We ran r2SCAN with semicore states on an In atom (bonded to 6 O at 2.06 to 2.37 Å) (the lower in coupling of 2 such) in amorphous In-Ga oxide (In:Ga = 2:1) (defect-free, quenched sample 4) (remark: such values missed their lab check, which had only other elements; a learned potential made the glass) and found that its ¹¹⁵In C_Q is -181 MHz.
When the reaction Ti(N(CH3)2)3(Cp)* → Ti(N(CH3)2)2(Cp)* + N(CH3)2* on Si-terminated C54-TiSi2(111) precovered with 7.7 CH3 per nm² (1.82 nm² cell) is calculated with harmonic transition-state theory on rev-vdW-DF2 (remark: this method missed its lab check on clean surfaces' barriers; the barrier may be too high, as the path starts above the reactants' lowest state; the surface itself rearranges; the layer rearranges into a higher form than its reference, and a lower one may exist; may be too fast, as any rise to the separated fragments isn't counted), the log10 of the reactive uptake coefficient at 300 °C, excluding site blocking by the layer is -21.7.
When a Ga atom (bonded to 4 O at 1.84 to 1.88 Å) in amorphous Ga-Zn oxide (Ga:Zn = 5:1) (defect-free, quenched sample 5) is calculated with r2SCAN with semicore states (remark: such values missed their lab check; a learned potential made the glass), the ⁷¹Ga quadrupolar coupling constant C_Q is -12.4 MHz.
When a surface O atom (bonded to Si, and to Ti of the adsorbate; 0.3 Å below the adsorbate-free surface's top heavy atom) beside the adsorbed product of the step O-SiMe3* + Ti(OiPr)4 → O-Ti(OiPr)3* + SiMe3(OiPr) (earlier: SiMe3(NMe2) binds at O-H and loses NMe2 as HNMe2) on (101)-oriented α-cristobalite SiO2 with a single-silanol surface concentration of 4.9 × 10¹⁴ cm⁻² (coverage 0.61 per nm²) is calculated with r2SCAN on r2SCAN+rVV10 geometries (remark: the product may have lower forms), the ground-state QTAIM charge of O is -1.42 e and the Bader charge on core-ionised O, counting the hole's positive charge is -0.83 e.
When the etch step (*N)2(*NH)SiCl + HCl(g) → (*N)(*NH)SiCl2 + *NH (HCl breaking the Si-N back bond (to *N)) on β-Si3N4(0001) with Cl and NH coverages of 6.0 and 6.0 nm⁻² (1.50 nm² cell) is calculated with r2SCAN+rVV10, the zero-point energy correction to the adsorption energy prior to reaction is 0.02 eV.
We ran HSE06-D3(BJ)//r2SCAN+rVV10 on the etch reaction SnO2(s) + 4 CH3SH(g) → Sn(SCH3)4(g) + 2 H2O(g) of bulk crystalline SnO2 (P42/mnm) (remark: only r2SCAN+rVV10 has a lab check's verdict) and found that its overall ΔE per removed atom is -0.06 eV.
We ran r²SCAN on ZnSe (F-43m) with Sb on 3.12% of the Se sites (6.9×10²⁰ cm⁻³) (periodic array of neutral dopants, at the undoped r2SCAN lattice, site symmetry -43m, no spin-orbit coupling) (remark: not checked against measurements; another form is close in energy, and other methods may prefer it; its carriers are neither clearly free nor bound; the valence band edge is ill-defined) and found that its dopant-induced shift ΔE of the lowest-lying sublevel of the minority-spin valence-band edge is -0.224 eV, its spectral weight of the lowest-lying minority-spin level derived from the valence-band edge is 52 %, its shift due to doping of the second-lowest minority-spin level arising from the splitting of the valence band maximum (VBM) is 0.459 eV and its spectral weight of the second-lowest-energy component of the split valence band maximum in the minority-spin channel is 46 %.
When a Ga atom (neighbours O at 1.80, 1.85, 1.87 and 1.93 Å; nearest metal In at 3.11 Å; 2.45 Å from the defect) at interstitial H (charge +1; as a hydroxyl; nearest metals Ga at 2.4 Å, Zn at 2.7 Å, In at 2.7 Å, Ga at 2.8 Å and In at 3.2 Å) in amorphous oxide with a metal composition of In:Ga:Zn = 3:2:1 is calculated with r²SCAN (remark: not checked against measurements; a learned potential made the glass; without the cell's charged background, about 0.2 eV higher per unit of positive charge; with the core hole its sign may differ), the initial-state ΔBE(Ga 1s) vs. the Ga mean in the defect-free film is 0.36 eV and the Ga 1s binding energy shift in the initial-state approximation, relative to the same atom without the defect is 0.34 eV.